Relaxed structures from a DFT study of randomly placed Sb atoms on Ru sites in Ru (P63/mmc); 12.0 per 100 lattice sites

They can include metastable forms, forms that only their symmetry keeps from distorting, and reference structures, such as a clean host or a free molecule. Many lattices were held, and may come from another functional. Learned potentials proposed many of the starting structures, and made any amorphous part.

A periodic cell (169 Ru and 23 Sb atoms), relaxed in PBEsol with the lattice free:
192
Lattice="5.4461 -9.4745 -8.7211 10.9013 0.0349 8.6883 -5.4771 -9.4586 8.6837" pbc="T T T"
Sb 6.678 -8.76 -5.635
Ru 5.346 -11.136 -5.497
Ru 3.998 -8.713 -5.435
Ru 5.417 -12.65 -3.358
Ru 6.764 -10.374 -3.413
Ru 9.438 -10.317 -3.358
Ru 2.734 -12.639 -3.304
Ru 4.092 -10.264 -3.286
Sb 8.244 -7.986 -3.337
Ru 2.724 -7.857 -3.278
Ru 5.4 -7.87 -3.263
Ru 4.107 -5.526 -3.234
Ru 1.411 -13.51 -1.166
Ru 4.052 -13.423 -1.164
Ru 6.727 -13.437 -1.245
Ru 5.375 -11.173 -1.231
Ru 2.71 -11.123 -1.211
Ru 8.019 -11.067 -1.201
Ru 3.951 -8.671 -1.155
Ru 2.71 -15.786 -1.147
Sb 10.651 -11.054 -1.059
Ru 1.357 -8.555 -1.116
Ru 9.463 -8.592 -1.066
Ru 2.748 -6.338 -1.125
Ru 5.412 -6.238 -1.093
Ru 4.135 -3.959 -1.127
Sb 1.359 -3.943 -1.127
Sb 6.674 -8.715 -1.007
Ru 8.183 -6.213 -0.98
Sb 12.291 -8.508 -0.901
Ru 2.723 -17.353 0.932
Sb 3.999 -10.4 0.946
Ru -0.085 -17.336 0.958
Ru 1.362 -15.105 1.024
Ru 4.055 -15.008 1.036
Ru 6.689 -14.997 1.001
Ru 2.709 -12.751 0.995
Ru 5.346 -12.708 1.049
Sb 8.024 -12.598 1.022
Ru 14.963 -10.211 1.04
Ru 2.625 -7.824 1.021
Ru 4.034 -5.5 1.004
Ru 6.793 -5.485 1.027
Ru 5.418 -3.136 0.984
Ru 1.356 -0.862 0.961
Sb 11.097 -12.878 1.103
Ru 12.25 -10.282 1.131
Ru 1.289 -10.202 1.077
Ru 9.383 -10.074 1.129
Ru -0.019 -7.899 1.081
Ru 5.408 -7.796 1.118
Ru 1.356 -5.545 1.113
Ru 9.567 -5.458 1.105
Ru -0.031 -3.148 1.116
Ru 2.718 -3.135 1.09
Sb 0.021 -12.682 1.209
Ru 6.727 -10.222 1.15
Ru 8.166 -7.82 1.166
Ru 10.813 -7.841 1.193
Ru 13.686 -7.811 1.183
Ru 4.131 -18.178 3.095
Ru 5.46 -15.833 3.14
Ru 8.135 -15.628 3.128
Ru 3.985 -13.38 3.137
Ru 9.518 -13.321 3.143
Ru 5.334 -1.557 3.124
Ru 2.695 -15.772 3.158
Ru 6.815 -13.417 3.232
Ru 2.584 -11.147 3.229
Ru 13.704 -11.047 3.22
Sb 3.913 -8.634 3.225
Ru 2.572 -6.25 3.246
Ru 1.354 -3.937 3.189
Ru 3.961 -3.901 3.204
Ru 9.643 -3.907 3.232
Sb 6.936 -3.753 3.22
Ru 2.738 -1.635 3.186
Ru -0.037 -15.717 3.26
Ru -1.4 -13.457 3.329
Ru 1.4 -13.481 3.349
Ru 12.39 -13.49 3.297
Ru -0.052 -10.995 3.326
Ru 5.412 -11.005 3.275
Ru 8.019 -10.979 3.32
Sb 10.842 -10.873 3.34
Ru -1.363 -8.672 3.275
Ru 1.237 -8.691 3.259
Ru 6.844 -8.667 3.253
Ru 9.468 -8.521 3.292
Ru 12.284 -8.531 3.25
Ru -0.024 -6.331 3.254
Ru 8.256 -6.267 3.262
Ru 10.88 -6.256 3.25
Ru 13.666 -6.281 3.279
Sb 5.468 -6.238 3.312
Ru -1.362 -3.954 3.269
Sb 8.249 -17.318 5.169
Sb 6.798 -0.95 5.248
Ru 12.278 -5.517 5.341
Ru 10.906 -3.089 5.344
Sb 4.125 -14.957 5.389
Ru 6.891 -15.004 5.447
Ru 12.336 -14.992 5.405
Sb 9.618 -14.778 5.402
Ru -2.722 -12.589 5.362
Ru 0.006 -12.64 5.403
Ru 11.015 -12.597 5.376
Ru 8.29 -12.471 5.432
Ru -1.388 -10.252 5.42
Ru 1.264 -10.25 5.449
Ru 9.418 -10.109 5.42
Ru 12.373 -10.133 5.357
Ru -2.743 -7.908 5.408
Ru -0.04 -7.895 5.409
Ru 10.907 -7.831 5.426
Ru -1.391 -5.54 5.42
Ru 1.296 -5.542 5.392
Ru 3.954 -5.49 5.353
Ru 6.924 -5.481 5.44
Ru 9.576 -5.464 5.419
Ru 5.372 -3.256 5.397
Ru 2.699 -3.155 5.402
Ru 5.62 -17.455 5.465
Ru 1.282 -14.978 5.455
Ru 2.649 -12.649 5.469
Sb 5.699 -12.572 5.471
Ru 6.869 -10.144 5.46
Ru 5.475 -7.903 5.463
Ru 2.624 -7.834 5.488
Ru 8.154 -7.813 5.45
Ru 8.289 -3.181 5.486
Sb 3.979 -10.226 5.572
Sb 10.885 -10.901 7.434
Ru 9.531 -18.11 7.537
Ru -2.734 -10.98 7.532
Ru 1.294 -8.683 7.543
Ru 2.573 -6.279 7.522
Sb 5.44 -6.268 7.514
Ru 3.976 -3.942 7.527
Ru 6.918 -3.903 7.539
Ru 10.862 -15.744 7.586
Ru 1.32 -13.378 7.617
Ru -0.066 -11.043 7.574
Ru -4.13 -8.68 7.608
Ru -1.406 -8.7 7.561
Ru 6.877 -8.672 7.641
Ru 9.521 -8.536 7.619
Ru -0.046 -6.327 7.566
Ru 8.269 -6.283 7.614
Ru 10.849 -6.319 7.601
Ru 9.507 -3.907 7.632
Ru 8.201 -1.552 7.603
Ru 10.85 -1.489 7.589
Ru 5.431 -15.652 7.67
Ru 4.086 -13.354 7.686
Ru 6.883 -13.387 7.728
Ru 9.545 -13.316 7.7
Ru 2.672 -11.041 7.657
Ru 5.51 -10.963 7.73
Ru 8.097 -10.989 7.667
Ru 4.031 -8.632 7.671
Ru 8.183 -15.62 7.752
Ru 2.742 -12.574 9.699
Ru 1.295 -10.317 9.719
Ru 4.099 -10.284 9.737
Ru -1.423 -10.245 9.694
Ru -0.101 -7.864 9.68
Ru 9.529 -15.003 9.814
Ru 6.809 -14.942 9.828
Ru 5.48 -12.578 9.775
Ru 8.128 -12.552 9.842
Ru 6.829 -10.212 9.835
Ru 9.485 -10.167 9.834
Sb 2.701 -7.877 9.789
Ru 5.583 -7.871 9.833
Ru 8.197 -7.883 9.801
Ru 4.11 -5.572 9.751
Ru 6.927 -5.636 9.827
Ru 9.555 -5.479 9.783
Ru 8.289 -3.103 9.777
Ru 2.817 -10.925 11.819
Ru 1.231 -8.68 11.787
Ru 5.447 -11.008 11.923
Ru 8.172 -11 11.943
Ru 4.208 -8.714 11.882
Ru 5.473 -6.297 11.888
Ru 6.809 -13.356 11.962
Ru 6.841 -8.645 11.962
Ru 8.193 -6.297 11.958
Ru 4.159 -10.26 14.092
Ru 6.792 -10.215 14.105
Ru 5.564 -7.888 14.11

A periodic cell (169 Ru and 23 Sb atoms), relaxed in PBEsol with the lattice free:
192
Lattice="-8.1727 9.4518 -4.3191 -2.7397 4.7487 13.0373 10.9252 9.4764 0.0006" pbc="T T T"
Ru -1.259 13.421 -3.316
Ru -4.06 13.478 -3.285
Ru 2.74 15.739 -3.288
Ru 0.053 15.813 -3.346
Ru 1.428 18.059 -3.283
Ru -6.829 8.618 -3.226
Ru -5.439 11.088 -3.243
Sb -2.677 11.054 -3.2
Ru -6.839 10.268 -1.258
Ru -4.036 5.477 -1.2
Ru -5.388 7.857 -1.227
Ru -2.747 7.882 -1.163
Ru -4.092 10.148 -1.158
Ru -5.376 12.71 -1.184
Ru 4.061 14.959 -1.154
Sb -1.341 15.121 -1.192
Ru 2.661 17.253 -1.18
Ru -1.337 5.542 -1.074
Ru 1.398 5.519 -1.125
Ru 0.062 7.867 -1.133
Ru 2.741 7.886 -1.074
Ru -1.233 10.209 -1.122
Ru 4.003 10.189 -1.088
Ru 6.909 10.207 -1.073
Ru 1.37 10.274 -1.077
Ru 0.066 12.556 -1.13
Ru 2.76 12.604 -1.082
Ru 8.154 12.61 -1.109
Ru -2.697 12.733 -1.101
Ru 5.484 12.718 -1.064
Ru 1.422 14.945 -1.119
Ru 0.042 17.439 -1.099
Ru 1.523 19.638 -1.028
Sb -6.928 8.607 0.86
Sb -5.492 11.157 0.884
Ru -1.293 3.942 0.953
Ru 1.392 3.962 1.048
Ru 0.093 6.201 0.983
Ru -2.733 6.274 0.993
Ru 2.746 6.342 1.046
Ru 5.454 6.385 0.963
Sb -2.662 11.012 0.99
Sb 5.328 11.018 1.05
Sb 5.535 15.576 1.042
Ru 0.08 1.646 1.062
Ru -4.121 8.619 1.066
Ru 4.061 8.59 1.094
Ru 6.831 8.601 1.073
Ru 1.467 8.697 1.09
Ru -8.101 11.048 1.132
Ru 0.108 10.995 1.095
Ru 2.63 11.056 1.136
Ru -6.79 13.412 1.095
Ru 1.437 13.378 1.079
Ru 4.004 13.375 1.117
Ru 6.909 13.356 1.104
Ru -4.01 13.542 1.088
Ru 2.63 15.661 1.065
Ru 0.055 15.831 1.148
Ru -1.366 18.063 1.125
Ru 1.314 18.072 1.124
Sb -1.265 8.485 1.178
Sb 8.348 11.003 1.169
Ru -2.759 15.885 1.154
Sb -1.247 13.52 1.253
Ru 1.491 5.504 3.143
Sb -1.458 5.473 3.152
Ru 4.036 5.556 3.222
Ru -5.62 7.838 3.196
Ru 5.438 7.983 3.235
Ru -4.147 10.345 3.206
Ru 0.063 3.11 3.255
Ru -4.177 5.478 3.338
Ru 0.102 7.795 3.333
Ru -2.89 7.932 3.343
Ru 2.747 7.892 3.283
Ru 1.315 10.226 3.28
Ru 4.064 10.205 3.346
Ru 6.735 10.21 3.28
Ru -1.392 10.385 3.268
Ru 2.711 12.607 3.326
Ru 5.471 12.628 3.332
Ru 8.133 12.639 3.304
Ru -8.229 12.67 3.3
Ru 1.288 14.891 3.29
Ru 4.087 14.864 3.338
Ru -4.017 15.136 3.309
Ru -2.704 17.407 3.328
Ru -0.09 17.365 3.348
Ru 0.045 12.573 3.37
Ru -2.649 12.685 3.396
Sb -5.348 12.881 3.412
Ru -1.371 15.085 3.428
Sb 2.549 17.157 3.414
Ru 1.321 19.753 3.35
Sb -6.894 10.29 3.465
Sb -1.303 8.832 5.381
Ru 2.718 11.009 5.385
Sb 8.196 11.046 5.418
Ru -9.526 13.399 5.413
Ru 1.341 13.423 5.427
Ru 4.107 13.408 5.41
Ru 5.406 15.687 5.431
Ru 0 20.508 5.446
Ru -1.299 3.953 5.471
Ru -2.815 6.209 5.485
Ru 2.842 6.343 5.458
Sb -4.315 8.684 5.484
Ru 1.466 8.742 5.481
Ru 4.121 8.7 5.463
Ru 0.047 11.122 5.486
Ru 5.396 11.059 5.454
Ru -2.775 11.193 5.458
Ru -1.357 13.43 5.471
Ru 6.771 13.454 5.482
Ru -5.41 15.756 5.526
Ru -2.723 15.834 5.509
Ru 0.007 15.802 5.495
Ru -1.372 18.138 5.51
Ru -3.996 18.183 5.486
Sb 0.155 6.242 5.551
Ru -8.258 11.069 5.591
Ru -5.482 11.154 5.559
Ru -6.874 13.437 5.58
Ru -4.007 13.49 5.597
Ru 2.717 15.694 5.589
Ru 3.976 18.14 5.554
Ru 1.288 18.189 5.578
Ru -2.671 7.858 7.537
Ru 2.783 7.924 7.575
Ru 4.133 10.248 7.639
Ru -6.838 10.261 7.62
Ru -1.39 10.315 7.639
Ru 1.325 10.283 7.578
Ru -4.087 10.363 7.645
Ru -8.18 12.576 7.649
Ru -0.058 12.639 7.618
Sb 2.731 12.628 7.613
Ru 5.528 12.618 7.621
Ru -5.455 12.664 7.638
Ru -2.689 12.65 7.645
Ru -6.781 15.005 7.624
Ru -4.056 15.019 7.621
Ru -1.355 15.009 7.63
Ru 1.293 15.042 7.616
Ru 4.129 15.004 7.624
Ru 6.791 15.001 7.627
Ru -0.033 17.344 7.637
Ru -5.407 17.384 7.632
Ru -2.697 17.378 7.639
Ru 2.696 17.36 7.603
Ru -1.342 19.716 7.612
Ru -0.032 22.015 7.616
Ru -1.382 5.513 7.684
Ru 1.424 5.63 7.728
Ru -5.584 7.813 7.662
Ru 0.025 7.945 7.651
Ru 6.795 10.254 7.696
Ru 8.192 12.653 7.688
Ru 1.346 19.746 7.656
Ru -2.768 6.27 9.713
Ru -0.004 6.309 9.746
Sb -4.092 8.684 9.713
Ru -6.824 13.348 9.729
Ru -1.367 8.748 9.758
Sb 1.394 8.717 9.787
Ru -8.182 11.016 9.772
Ru -5.497 11.096 9.754
Ru -2.67 11.13 9.782
Ru -0.046 11.131 9.773
Ru 5.442 11.077 9.784
Ru -4.058 13.341 9.797
Ru -1.355 13.424 9.782
Ru 1.319 13.353 9.838
Ru 6.825 13.431 9.759
Ru 5.494 15.724 9.811
Ru -2.628 15.806 9.778
Ru -0.072 15.805 9.792
Ru -1.347 18.124 9.794
Ru 1.316 18.195 9.761
Ru 4.063 18.189 9.772
Ru 2.789 11.085 9.857
Ru 4.163 13.347 9.856
Sb 2.719 15.783 9.87
Sb -1.36 5.527 11.927
Ru -2.69 7.965 11.938
Ru 2.734 12.665 11.926
Ru 5.482 12.65 11.935
Ru 6.828 14.959 11.895
Ru 0.013 7.994 11.98
Ru 1.332 10.317 11.989
Ru 4.116 10.28 11.96

A periodic cell (169 Ru and 23 Sb atoms), relaxed in PBEsol with the lattice free:
192
Lattice="1.3505 -2.3881 13.0675 -12.2378 -7.0995 0.0211 6.8055 -11.8312 -4.3413" pbc="T T T"
Ru -5.333 -17.355 -3.383
Ru 4.077 -10.192 -3.381
Ru -4.031 -14.95 -3.332
Sb 0.071 -12.794 -3.268
Ru 5.51 -12.666 -3.301
Ru -2.701 -17.39 -3.237
Ru -1.368 -15.113 -3.219
Ru 1.383 -15.126 -3.215
Ru 2.796 -12.575 -3.17
Sb 5.542 -11.068 -1.255
Ru -3.997 -18.175 -1.086
Ru -2.633 -15.818 -1.061
Ru -0.009 -15.814 -1.068
Sb -5.319 -15.62 -1.08
Ru 4.131 -13.497 -1.095
Ru -6.818 -13.38 -1.052
Ru -4.031 -13.315 -1.119
Ru -5.514 -11.023 -1.149
Ru -4.101 -8.601 -1.131
Ru 4.03 -8.65 -1.08
Ru 1.37 -3.932 -1.069
Ru 1.325 -13.528 -0.994
Ru -1.409 -13.421 -1.035
Ru -2.762 -11.078 -0.982
Ru -8.149 -10.987 -0.996
Ru -0.08 -11.027 -1.004
Sb 2.561 -11.027 -1.037
Ru -6.807 -8.679 -1.043
Ru 1.352 -8.59 -0.966
Ru -2.72 -6.304 -1.035
Ru 2.68 -6.341 -1.006
Ru 0.02 -6.192 -0.961
Ru -1.406 -8.631 -0.94
Ru -0.065 -12.616 1.015
Ru -4.137 -5.552 1.031
Ru -2.728 -17.375 1.123
Ru 1.356 -15.093 1.053
Ru -1.356 -14.994 1.096
Sb -5.5 -12.721 1.143
Ru -2.662 -12.708 1.14
Ru -8.222 -12.582 1.096
Ru 2.673 -12.614 1.092
Ru -9.481 -10.225 1.092
Ru -6.826 -10.218 1.117
Ru -1.313 -10.238 1.127
Sb -4.045 -10.103 1.122
Ru -10.845 -7.864 1.093
Ru -8.139 -7.905 1.09
Ru 2.784 -7.881 1.081
Ru -5.509 -7.822 1.131
Ru -2.682 -7.825 1.091
Ru -0.044 -7.815 1.072
Ru -6.793 -5.547 1.098
Ru -1.318 -5.473 1.064
Ru 1.386 -5.52 1.105
Ru 0.04 -3.149 1.072
Ru -5.398 -17.345 1.165
Ru -6.835 -15.089 1.187
Ru -4.015 -15.055 1.189
Sb 5.365 -12.595 1.233
Ru 1.303 -10.259 1.17
Ru 4.059 -10.178 1.172
Ru -2.743 -3.185 1.154
Ru 1.45 -3.97 3.133
Ru 0.111 -1.614 3.14
Ru -4.08 -18.205 3.216
Ru -1.346 -18.182 3.194
Ru -0.054 -15.877 3.211
Ru -2.707 -15.778 3.229
Sb 1.323 -13.388 3.183
Sb -2.711 -6.217 3.207
Ru 2.751 -6.239 3.24
Ru -1.34 -3.86 3.242
Ru 2.622 -15.864 3.285
Ru -5.426 -15.776 3.278
Ru -4.052 -13.447 3.321
Ru -1.404 -13.434 3.295
Ru 6.854 -13.38 3.332
Ru -8.126 -11.029 3.256
Ru -2.719 -11.049 3.304
Ru -0.077 -11.017 3.269
Ru 2.771 -11.027 3.287
Ru -9.506 -8.66 3.278
Ru -6.793 -8.694 3.282
Ru -1.392 -8.736 3.296
Ru 4.134 -8.699 3.284
Ru -4.132 -8.633 3.347
Sb 1.365 -8.629 3.28
Ru -8.161 -6.329 3.277
Ru -5.534 -6.336 3.31
Ru 0.068 -6.236 3.277
Ru -4.104 -3.926 3.25
Ru -6.833 -13.442 3.362
Ru 4.056 -13.374 3.359
Ru -5.467 -10.994 3.368
Ru 5.466 -11.021 3.366
Sb 0.235 -3.249 5.317
Ru 0.019 -17.499 5.446
Ru -5.456 -17.352 5.441
Sb -2.706 -17.386 5.433
Ru -6.78 -15.052 5.402
Ru -1.353 -15.016 5.373
Ru 2.713 -12.671 5.435
Ru 5.464 -12.652 5.439
Ru -8.207 -12.563 5.377
Ru -5.395 -12.609 5.353
Ru -2.764 -12.612 5.388
Ru -0.024 -12.531 5.43
Ru 1.332 -10.271 5.421
Ru -9.384 -10.238 5.448
Ru 4.136 -10.232 5.369
Ru -10.811 -7.87 5.417
Ru -8.16 -7.929 5.442
Ru -6.818 -5.558 5.426
Ru 1.427 -5.616 5.448
Ru -2.865 -3.212 5.408
Ru -4.062 -19.794 5.478
Ru -4.112 -14.956 5.468
Ru 4.066 -14.977 5.477
Ru -6.786 -10.272 5.489
Ru -4.111 -10.322 5.463
Ru -1.335 -10.336 5.457
Ru -5.529 -7.891 5.486
Ru 0.022 -7.846 5.463
Ru 2.775 -7.838 5.506
Ru -4.15 -5.511 5.487
Ru -1.316 -5.528 5.456
Sb -2.724 -7.993 5.605
Sb 1.353 -15.099 5.653
Sb -1.491 -13.471 7.524
Sb -6.827 -13.324 7.511
Sb 2.791 -11.069 7.512
Ru 1.339 -8.588 7.541
Ru -5.391 -15.85 7.579
Ru -4.147 -13.448 7.64
Ru 6.836 -13.359 7.621
Ru 5.518 -11.06 7.582
Ru -2.737 -10.992 7.638
Ru -0.015 -10.984 7.6
Ru -9.543 -8.714 7.629
Ru -6.805 -8.714 7.635
Ru 4.072 -8.644 7.599
Ru 0.061 -6.354 7.576
Ru -5.47 -6.344 7.621
Ru -2.802 -6.335 7.64
Sb -1.463 -3.888 7.622
Ru -1.328 -18.241 7.703
Ru -4.095 -18.144 7.676
Ru -0.053 -15.998 7.669
Ru 2.779 -15.945 7.689
Ru -2.768 -15.812 7.664
Ru 4.077 -13.418 7.665
Ru -8.187 -10.957 7.663
Ru -5.413 -10.994 7.661
Ru -4.16 -8.759 7.728
Ru -1.308 -8.714 7.739
Ru 2.671 -6.306 7.658
Ru 1.447 -3.979 7.67
Ru 1.244 -13.412 7.767
Ru -5.434 -17.467 9.783
Ru -4.029 -15.005 9.819
Ru -1.428 -15.021 9.825
Ru 2.743 -12.6 9.814
Ru -9.498 -10.271 9.845
Ru -6.803 -10.281 9.838
Ru -4.116 -10.302 9.843
Ru 4.121 -10.333 9.835
Ru -1.433 -10.242 9.844
Ru -8.145 -7.987 9.805
Ru -2.782 -8.027 9.813
Ru -5.477 -7.917 9.836
Ru -0.01 -7.896 9.842
Ru 2.73 -7.781 9.817
Ru -4.168 -5.652 9.823
Sb -1.402 -5.747 9.841
Ru 1.406 -5.516 9.825
Ru 0.067 -3.12 9.819
Sb -6.802 -15.085 9.905
Ru -8.217 -12.569 9.881
Ru -5.453 -12.606 9.861
Ru -2.813 -12.604 9.884
Sb 1.382 -10.06 9.946
Sb -0.115 -12.579 9.962
Ru -9.502 -8.73 11.947
Ru -8.162 -11.034 12.029
Ru -6.811 -8.73 11.993
Ru -4.113 -8.72 11.998
Ru -5.475 -6.362 11.985
Ru -2.798 -6.427 12.04
Ru 1.463 -3.986 11.968
Ru 0.045 -6.318 12.072
Sb -1.353 -3.877 12.055
